Task: estimate the PET-OMat-S (machine-learned potential) result for LiCuBi2Se4 [P2/m].
Answer: mean atomic volume 23 Å^3/atom

Task: estimate the DFT-PBEsol result for a sheet of SnGeSe4.
Answer: calculated lowest direct band-gap energy E_dir 0.371 eV

Q: What does PBEsol+U give for BaMnO4Pb [I4mm] (remark: doubtful: the gap is so narrow that the bands may be crossed or inverted)?
A: The calculated bandgap is 0.1 eV.

Q: What does DFT-PBEsol give for CaCoGe2Pd [I-4m2]?
A: The lowest ω_opt(Γ) (< 0 if imaginary) is 111.2 1/cm.

Q: What does PET-OMat-S (machine-learned potential) give for TaV2Ni6Hg3 [Cmmm]?
A: The mean atomic volume is 14 Å^3/atom.

Q: What does r²SCAN+rVV10 give for PdSe [Fm-3m]?
A: The N(E) within ~0.2 eV of EF is 0.546 states/eV per atom, the mean Fermi speed is 9.706 10⁵ m/s and the energy difference ΔE with respect to the R-3m phase is -32.09 meV/atom.

Task: estimate the mBEEF result for Ag2GeO4Pb [I222].
Answer: ΔEf -1.0 eV per atom

Q: What does GAM give for MgPd5Zn2 [I4/mmm]?
A: The N(E) within ~0.2 eV of EF is 0.252 states/eV per atom.

Q: What does PET-OMat-S (machine-learned potential) give for Cu6Pd2Ru [Immm]?
A: The ΔEf is 0.0 eV per atom.

Task: estimate the DFT-HSE06 result for AlAsGa2In2P4 [Cm] (-1.2% [100] uniaxial strain).
Answer: calculated lowest direct band-gap energy E_dir 1.982 eV, strain energy 1.304 meV/atom and uniaxial normal stress (compression negative) -1.525 GPa

Q: What does DFT-PBEsol give for Ag5AlNiRu [Pmm2]?
A: The magnetic moment per atom is 0.1 μ_B/atom.

Task: estimate the DFT-HSE06 result for AlAs2In5P4 [P3m1].
Answer: calculated lowest direct band-gap energy E_dir 1.043 eV

Q: What does optB88-vdW give for Pt3W2 [I4/mmm]?
A: The N(E) within ~0.2 eV of EF is 0.821 states/eV per atom.

Task: estimate the rVV10 result for C5H10N2Te2 [C2/c].
Answer: direction-averaged hole mass mh (harmonic mean) 1.050 m_e

Task: estimate the DFT-r2SCAN result for Ca2KPb2Rb3 [Pm] (+1.5% biaxial strain in (100), no Poisson relaxation).
Answer: average nearest-neighbor distance ⟨dNN⟩ 3.569 Å, minimum distance from Rb to its nearest neighbors 3.988 Å and first-shell Rb bond distance (max.) 4.822 Å

Q: What does optB88-vdW give for Hg9Li [Pmmm] (lattice fixed to that of Ag9Li)?
A: The calculated bandgap is 0.0 eV.

Q: What does DFT-PBEsol give for rock-salt TaC [Fm-3m] (-1.6% biaxial strain in the (001) plane)?
A: The N(E) within ~0.2 eV of EF is 0.297 states/eV per atom, the mean Fermi speed is 9.962 10⁵ m/s, the strain energy is 16.83 meV/atom and the mean biaxial stress (tension positive) is -15.92 GPa.

Q: What does DFT-PBEsol give for Cl4GeRb2 [C2/m] (lattice fixed to that of Rb2SnCl4)?
A: The calculated lowest direct band-gap energy E_dir is 2.770 eV.

Q: What does PET-MAD-S 1.6 (machine-learned potential) give for Ir7Pb6Y4 [Im-3m] (+0.5% [001] uniaxial strain)?
A: The mean atomic volume is 21 Å^3/atom.

Task: estimate the r²SCAN+D3(BJ) result for AsAu3Cd2O6 [C2/m].
Answer: mean atomic volume 14 Å^3/atom

Q: What does HSE06+D3 give for C7H8O2Te [P-1] (-1.5% [010] uniaxial strain)?
A: The mean atomic volume is 11 Å^3/atom.

Q: What does DFT-HSE06 give for Hf3PdSb2Zr3 [P-62m] (remark: doubtful: it includes the strain energy of another functional's geometry)?
A: The ΔEf is -0.7 eV per atom.

Q: What does DFT-HSE06 give for Co2Rh3Al3 [P4/mmm]?
A: The ΔEf is -0.9 eV per atom.

Task: estimate the DFT-r2SCAN result for As2Na2OSc2 [I4/mmm] (+3.6% uniaxial deformation along [001], cell otherwise fixed).
Answer: N(E) within ~0.2 eV of EF 0.058 states/eV per atom, strain energy 5.802 meV/atom and uniaxial normal stress (compression negative) 2.488 GPa

Q: What does Stillinger-Weber (force field) give for Cd4HgSTe4 [Cm]?
A: The lowest ω_opt(Γ) (< 0 if imaginary) is 49.74 1/cm.

Q: What does SevenNet-l3i5 (machine-learned potential) give for Cd3BeTe4 [R3m]?
A: The mean atomic volume is 33 Å^3/atom.

Q: What does GW (G0W0 from r²SCAN) give for AlCl6Sb [C2/m]?
A: The calculated bandgap is 6.1 eV.

Task: estimate the AM05 result for CaPdSn6 [P4/mmm].
Answer: ΔEf -0.2 eV per atom

Q: What does r²SCAN+D3(BJ) give for GeHg3O4 [P1] (+1.5% biaxial strain in (100), no Poisson relaxation) (remark: doubtful)?
A: The direction-averaged hole mass mh (harmonic mean) is 1.184 m_e.

Task: estimate the MACE-MPA-0 (machine-learned potential) result for Al2BaO6Sc [R-3].
Answer: arithmetic mean of the Voigt and Reuss shear moduli 30.55 GPa, modulus of elasticity (Hill average) 82.23 GPa, c11 172.6 GPa, c12 60.38 GPa, c13 46.44 GPa and c33 151.3 GPa

Q: What does DSH give for Li2TeCl6 [P-31m] (+4.5% uniaxial strain along [1-100])?
A: The calculated lowest direct band-gap energy E_dir is 4.460 eV.

Task: estimate the LAK result for Al5As5InSb [P3m1].
Answer: mean atomic volume 26 Å^3/atom